First-principles data

Ti-Rh-Cu compound TiRhCu$_2$ (I4/mmm), (100) facet, 5.3 Å thick film
functional: PBEsol
work function φ: 4.56 eV

Ta-Nb-Mo compound Ta$_2$NbMo$_3$ (P4/mmm), (110) facet, 4.5 Å thick film
functional: PBEsol
work function φ: 4.57 eV

titanium gold carbide Ti$_2$Au$_2$C (R-3m), (11-20) facet, 10.6 Å thick film
functional: HISS
work function φ: 3.86 eV

HfTa2Nb2C5 (C2/m), (001) surface, 10.0 Å film
functional: HSE06
work function φ: 3.72 eV

Ba-Au-In-Sn compound BaAu$_2$InSn (I-4m2), (100) facet, 4.6 Å thick film
functional: r2SCAN
work function φ: 3.58 eV

BaPdGeSi2(100) surface (#107), 4.4 Å slab
functional: r2SCAN
work function φ: 3.52 eV

Mg2Sn5 (P4/mbm), (101) surface, 7.7 Å film
functional: PBEsol
work function φ: 3.92 eV

ditungsten trinitride (W$_2$N$_3$), C$_\text{N}$ (3-fold site) in a sheet, substitution level 1/21
functional: r2SCAN
remark: doubtful
work function φ: 7.12 eV

Ag2Nb3Se6Te (Amm2), (010) surface, 15.2 Å film
functional: optB88-vdW
work function φ: 4.52 eV

Ca4Sn2N (I41/amd), (001) surface, 21.5 Å film
functional: r2SCAN
work function φ: 3.73 eV

Y-Ru-Al-Sn compound Y$_3$RuAl$_3$Sn$_2$ (P-62m), (10-10) facet, 12.4 Å thick film
functional: HSE03
work function φ: 3.25 eV

TaNb8, (100) film, about 10 Å thick, with Hf for the outermost Nb
functional: HSE06
work function φ: 3.28 eV

yttrium bismuth selenide Y$_5$Bi$_4$Se (I4/m), (100) facet, 19.4 Å thick film
functional: mTASK
work function φ: 2.67 eV

tin copper oxide Sn$_3$CuO$_4$ (Amm2), two-dimensional crystal, thickness 1 layer
functional: MS-PBEl
remark: doubtful
work function φ: 4.50 eV

La-Ga compound La$_5$Ga$_2$ (C2/c), (100) facet, 8.0 Å thick film
functional: PBEsol
work function φ: 2.64 eV

indium aluminum telluride InAlTe$_3$ (R3m), two-dimensional crystal, 2 layers thick
functional: vdW-DF3-opt1
remark: doubtful
work function φ: 5.26 eV

Ni-Ag-Cu compound NiAgCu$_3$ (R3m), (11-20) facet, 6.5 Å thick film
functional: PBEsol
work function φ: 4.45 eV

TiAuAl (I4mm), (110) surface, 6.2 Å film
functional: HSE06
work function φ: 4.34 eV

Zr-Au-In compound Zr$_4$AuIn$_3$ (P4/mmm), (110) facet, 8.8 Å thick film
functional: r2SCAN+D3(BJ)
work function φ: 3.89 eV

Zr-Pd-In compound ZrPd$_2$In (P4/mmm), (110) facet, 9.6 Å thick film
functional: r2SCAN
work function φ: 4.08 eV

SnGe$_4$C (I-4m2), (100) facet, 7.6 Å layer with hydrogen surface passivation
functional: r2SCAN
work function φ: 4.05 eV

ScZr3In3, (0001) film, about 12 Å thick (on the ordered crystal's own axes), with Al for the outermost In
functional: HSE06
remark: doubtful: this k-mesh is coarse for a metal
work function φ: 3.86 eV

zirconium tantalum carbide Zr$_2$Ta$_3$C$_5$ (I4/mmm), (001) facet, 11.3 Å thick film
functional: r2SCAN
remark: doubtful
work function φ: 2.89 eV

NiTeS (P3m1), sheet, 4 layers
functional: LDA
remark: doubtful
work function φ: 4.72 eV